Within DFT-r2SCAN, AlGa$_{6}$P$_{2}$As$_{5}$ (R3m) (under uniaxial strain of -2% in the [0001] direction) is found to have an atomic volume of 21.8 Å³ per atom. Within MACE-MPA-0 (machine-learned potential), Ba3Zr2TiO9 (P4/mmm) (+0.5% uniaxial strain along [110]) is found to have an energy difference ΔE with respect to the unstrained lattice of 0.254 meV per atom and a longitudinal stress in uniaxial tension (+) or compression (−) of 1.112 GPa.